DFT results

## clean rutile SnO2 (110) surface, ordered monolayer of the phosphonic acid C4H11O3P (R-PO(OH)2 → RPO3H* + H*, R = butyl, H* on a surface anion)
rev-vdW-DF2 results
remark: not checked against measurements; sensitive to the slab's thickness; a small difference, which magnifies errors; at one density or more, a proton has passed between the heads, so the equation gives their average form; at one density or more, protons moved, so the layer isn't quite the equation's product
grafting energy per additional molecule between grafting densities of 2.33 and 3.11 nm⁻² (negative = favourable): -2.1 eV

## bare AlN(10-10), ordered monolayer of the phosphonic acid C2H7O3P (R-PO(OH)2 → RPO3H* + H*, R = ethyl, H* on a surface anion)
BEEF-vdW on rev-vdW-DF2 geometries results
remark: not checked against measurements; a small difference, which magnifies errors; at one density or more, protons moved, so the layer isn't quite the equation's product; at one density or more, the molecules pull a cation off the surface, and may etch it
grafting energy per additional molecule between grafting densities of 3.24 and 4.32 nm⁻² (negative = favourable): -2.5 eV

## bare tetragonal SrTiO3(001), TiO2-ended, ordered monolayer of the sulfonic acid C8H18O3S (R-SO3H → RSO3* + H*, R = octyl, H* on a surface anion)
optB88-vdW on rev-vdW-DF2 geometries results
remark: not checked against measurements; a small difference, which magnifies errors
grafting energy per additional molecule between grafting densities of 2.20 and 3.30 nm⁻² (negative = favourable): -3.9 eV
grafting energy per additional molecule between grafting densities of 3.30 and 4.95 nm⁻² (negative = favourable): -1.7 eV

## pristine α-Al2O3(1-102), ordered monolayer of the phosphonic acid C8H19O3P (R-PO(OH)2 → RPO3H* + H*, R = octyl, H* on a surface anion)
r²SCAN+rVV10 on rev-vdW-DF2 geometries results
remark: not checked against measurements; a small difference, which magnifies errors; at one density or more, protons moved, so the layer isn't quite the equation's product
grafting energy per additional molecule between grafting densities of 2.74 and 4.11 nm⁻² (negative = favourable): -5.2 eV

## bare WC(0001), ending in W, ordered monolayer of the phosphonic acid C6H7O3P (R-PO(OH)2 → RPO3H* + ½ H2, R = phenyl)
optB88-vdW on rev-vdW-DF2 geometries results
remark: not checked against measurements; a small difference, which magnifies errors
grafting energy per additional molecule between grafting densities of 3.42 and 3.90 nm⁻² (negative = favourable): -4.9 eV
grafting energy per additional molecule between grafting densities of 3.90 and 4.55 nm⁻² (negative = favourable): -5.2 eV

## uncovered (0001) surface of the hexagonal phase of La2O3, ordered monolayer of the phosphonic acid C8H19O3P (R-PO(OH)2 → RPO3H* + H*, R = octyl, H* on a surface anion)
optB88-vdW on rev-vdW-DF2 geometries results
remark: not checked against measurements; a small difference, which magnifies errors; at one density or more, protons moved, so the layer isn't quite the equation's product; at one density or more, includes a rearrangement of the surface
grafting energy per additional molecule between grafting densities of 2.99 and 3.74 nm⁻² (negative = favourable): -4.4 eV
grafting energy per additional molecule between grafting densities of 3.74 and 4.99 nm⁻² (negative = favourable): 0.1 eV

## bare Nb(110) surface, ordered monolayer of the phosphonic acid C4H11O3P (R-PO(OH)2 → RPO3H* + ½ H2, R = butyl)
r²SCAN+rVV10 on rev-vdW-DF2 geometries results
remark: not checked against measurements; a small difference, which magnifies errors
grafting energy per additional molecule between grafting densities of 3.72 and 4.34 nm⁻² (negative = favourable): -3.7 eV
grafting energy per additional molecule between grafting densities of 4.34 and 5.21 nm⁻² (negative = favourable): -2.7 eV

## clean RuAl(110) surface, ordered monolayer of the amine C18H39N (R-NH2 → RNH2*, R = octadecyl)
rev-vdW-DF2 results
remark: not checked against measurements; r2SCAN+rVV10's magnetism here may be an artefact; a small difference, which magnifies errors
grafting energy per additional molecule between grafting densities of 3.19 and 3.99 nm⁻² (negative = favourable): -2.0 eV
grafting energy per additional molecule between grafting densities of 3.99 and 5.32 nm⁻² (negative = favourable): -2.0 eV

## clean rutile GeO2 (110) surface, ordered monolayer of the carboxylic acid C11H5F17O2 (R-COOH → RCOO* + H*, R = 1H,1H,2H,2H-perfluorodecyl, H* on a surface anion)
r²SCAN+rVV10 on rev-vdW-DF2 geometries results
remark: not checked against measurements; sensitive to the slab's thickness; a small difference, which magnifies errors
grafting energy per additional molecule between grafting densities of 2.24 and 2.80 nm⁻² (negative = favourable): -3.4 eV
grafting energy per additional molecule between grafting densities of 2.80 and 3.74 nm⁻² (negative = favourable): -1.3 eV

## bare Pd(111) surface, ordered monolayer of the carboxylic acid C9H18O2 (R-COOH → RCOO* + ½ H2, R = octyl)
r²SCAN+rVV10 on rev-vdW-DF2 geometries results
remark: not checked against measurements; r2SCAN+rVV10's magnetism here may be an artefact; a small difference, which magnifies errors
grafting energy per additional molecule between grafting densities of 3.81 and 4.36 nm⁻² (negative = favourable): -0.9 eV
grafting energy per additional molecule between grafting densities of 4.36 and 5.09 nm⁻² (negative = favourable): -0.6 eV

## bare Pt(111) surface, ordered monolayer of the amine C6H7N (R-NH2 → RNH2*, R = phenyl)
BEEF-vdW on rev-vdW-DF2 geometries results
remark: not checked against measurements; a small difference, which magnifies errors; at one density or more, not every molecule is bonded to the surface
grafting energy per additional molecule between grafting densities of 3.75 and 4.28 nm⁻² (negative = favourable): -1.3 eV
grafting energy per additional molecule between grafting densities of 4.28 and 5.00 nm⁻² (negative = favourable): 0.6 eV

## bare RuO2(110), ordered monolayer of the amine C12H27N (R-NH2 → RNH2*, R = dodecyl)
optB88-vdW on rev-vdW-DF2 geometries results
remark: not checked against measurements; r2SCAN+rVV10's magnetism here may be an artefact; a small difference, which magnifies errors; at one density or more, not every molecule is bonded to the surface; at one density or more, without spin, though the layer may be magnetic
grafting energy per additional molecule between grafting densities of 3.40 and 5.10 nm⁻² (negative = favourable): -1.6 eV